Computed values

crystal; space group; functional; result
B2CCo2Pr; I4/mmm; r2SCAN; density of electronic states at εF 0.34 per eV per atom
Ni2Sc5Sn; I4/mcm; r2SCAN; "ρ × λ (worst axis) 26.8 ×10⁻¹⁶ Ω m²; current spin polarisation P 6 %"
GdH2I4La; P-6m2; r²SCAN+rVV10; "La 5d electron count per atom (filled states) 2.0; La 4f electron count per atom (filled states) 0.2; lanthanum 4f band centre (filled states only, valence band top at zero) -1.23 eV; Gd 5d electron count per atom (filled states) 2.0; Gd 4f electron count per atom (filled states) 7.1; gadolinium 4f band centre (filled states only, valence band top at zero) -4.33 eV"
Fe3InO12Sr4; Im-3m; r²SCAN+U; net spin moment 0.55 μ_B/atom
NiO7P2Zn; P-1; r²SCAN+U; "elastic stiffness constant C45 0.0 GPa; elastic stiffness constant C46 5.9 GPa; elastic stiffness constant C56 -1.6 GPa"
BaS2Se; C2/c; r²SCAN+rVV10; elastic stiffness constant C46 2.0 GPa
C17H14ClNO; P2_1; r²SCAN+rVV10 shifted to the HSE06 gap; "refractive index in the long-wavelength limit 1.78; electronic dielectric constant 3.18; refractive index at a wavelength of 589 nm 1.84; Δn(λ → ∞) 0.369; refractive-index anisotropy at 589 nm 0.427; Abbe number Vd 19"
MnO12P3V2; C2/c; r²SCAN+U; "normalized volume derivative of the magnetic moment, (V/M)(dM/dV) 0.23; bulk modulus 147 GPa"
CaSr3Zn4; P4/mmm; r2SCAN; "width of the energy range where the principal components of Re ε differ in sign 0.00 eV; average interband contribution to Im(ε) in the 800–2500 nm range 24"
AuHfNbZr; P4mm; r2SCAN; bulk modulus B0 138 GPa
Co2Nd5O12; P1; r²SCAN+U shifted to the HSE06 gap; "n(589 nm) at 9° from the a axis 2.38; RI at 589 nm (11° from the c axis) 2.67; refractive index at 589 nm in a direction 32° from the b axis 3.28"
C8H16CuN8Ni; P-1; r²SCAN+rVV10; "elastic stiffness constant C11 26.6 GPa; elastic stiffness constant C12 10.5 GPa; elastic stiffness constant C13 14.5 GPa; elastic stiffness constant C22 16.5 GPa; elastic stiffness constant C23 10.2 GPa; elastic stiffness constant C33 27.9 GPa"
AsLa8Si5; I-4; r2SCAN; "average Bader volume per La atom 24.6 Å^3; average Bader volume per Si atom 34.8 Å^3; average Bader volume per As atom 34.3 Å^3"
Ag2SnZr; P4/mmm; r2SCAN; "closest Ag–Ag contact distance 2.93 Å; shortest Zr–Sn bond length 2.93 Å"
Ho3ReO7; C2221; r2SCAN; bulk modulus B0 163 GPa
Al3CuNi2; P4/mmm; r2SCAN; "shortest Ni–Al bond length 2.47 Å; shortest Cu–Al bond length 2.55 Å"